Q: What does LDA give for RbReF6 (Fm-3m)?
A: The spin polarisation near the Fermi level is 100 % and the largest spin moment on one atom is 1.480 μB.

Task: estimate the PBEsol result for CoAu5 (Cmmm) (on the lattice of CoPt5).
Answer: spin polarisation near the Fermi level -67.46 %, largest spin moment on one atom 1.441 μB, magnetocrystalline anisotropy (positive for an easy axis) -0.132 meV/atom, magnetocrystalline anisotropy per volume (positive for an easy axis) -1.472 MJ/m³ and orbital moment of the most magnetic element 0.038 μB

Task: estimate the PBEsol result for TlPrS<sub>2</sub> (R-3m, No. 166) (in the KPrS<sub>2</sub> lattice).
Answer: spin polarisation near the Fermi level 100 % and largest spin moment on one atom 1.898 μB

Q: What does PBEsol give for ErAgTe<sub>2</sub> (P-42<sub>1</sub>m, No. 113) (external pressure of 1 GPa)?
A: The spin polarisation near the Fermi level is -79.33 % and the largest spin moment on one atom is 2.585 μB.

Q: What does r2SCAN give for NbCu<sub>7</sub> (Fm-3m, No. 225) ((001) in-plane biaxial strain of -0.8%)?
A: The spin polarisation near the Fermi level is 37.02 %.

Q: What does PBEsol give for CeZnPb (P6<sub>3</sub>/mmc, No. 194)?
A: The spin polarisation near the Fermi level is 68.27 % and the largest spin moment on one atom is 0.723 μB.

Q: What does MS2 give for NbMoTi2O8 (C222)?
A: The spin polarisation near the Fermi level is 76.54 % and the largest spin moment on one atom is 2.165 μB.

Q: What does rMS-RPBEl give for HfVSe<sub>2</sub>Te<sub>2</sub> (P-3m1, No. 164)?
A: The spin polarisation near the Fermi level is 60.51 % and the largest spin moment on one atom is 1.609 μB.